{"compound": "bare Ru(0001)", "system": "HfI4 adsorbed on a full inhibitor layer of butylphosphonic acid (bound by BuPO3H2 → PC4H10O3* + ½ H2; 5.7 per nm²), less one molecule per cell,, 1.57 nm² cell, gas at 10 Pa", "method": "transition-state theory on rev-vdW-DF2//r2SCAN+rVV10", "remark": "not checked against measurements; the reference layer relaxed to a lower form; with estimated vibrations", "log10 of the equilibrium fractional coverage by the intact molecule at 250 °C, ignoring reactions": -10.5}
{"compound": "reaction [SbF(OH)3]⁻ + H2O ⇌ [SbF(OH)4]²⁻ + H⁺ in aqueous solution", "method": "PBE0-D3(BJ)/SMD//B3LYP-D4 with no outer waters and a literature proton hydration energy", "remark": "the same calculation in ωB97M-V/SMD missed its lab check; the method's mean absolute error on like measurements is 4.1 log units", "pK_a at 25 °C": 26.6}
{"compound": "amorphous InGaZnO_x (In/Ga/Zn molar ratio 10/1/1)", "system": "O atom (bonded to 2 In and 1 Ga at 1.88 to 2.07 Å), defect-free, quenched sample 4", "method": "r2SCAN with semicore states", "remark": "such values missed their lab check; a learned potential made the glass", "oxygen-17 quadrupolar coupling C_Q [MHz]": 6.25}
{"compound": "zircon-type hafnium orthosilicate", "system": "antisite Si on the Hf sublattice (Si_Hf), charge +2, spin 1, about C1 symmetry, nucleus: Si with 4 O at 1.60 to 1.72 Å, 1.72 Å from the atom with the most spin", "method": "DD-PBE0 on HSE06 geometries", "remark": "a lower, rearranged state exists", "N↑ − N↓ in the atom's Voronoi cell [electrons]": -0.008}